Simulation summary

1. TiTa2NbAl12 in No. 47, Al_Ta (q = 0), 32-atom cell, chemical potentials of the pure elements: LAK (remark: doubtful: it includes the strain energy of another functional's geometry) E_f 2.50 eV
2. TaSi3C4 in No. 156, Va_Si (q = 0) (site 2 of 3), 32-atom cell, chemical potentials of the pure elements: PET-OMat-S (machine-learned potential) E_f 5.36 eV
3. ScAl3O6 in No. 146, Va_O (q = 0) (site 2 of 2), 40-atom cell, chemical potentials of the pure elements: DFT-PBE E_f 6.53 eV
4. MnSeO4 (manganese(II) selenate) in No. 63, Va_Mn (q = 0), 36-atom cell, chemical potentials of the pure elements: r2SCAN+rVV10 (remark: not the ground state; doubtful: it includes the strain energy of another functional's geometry) E_f 4.51 eV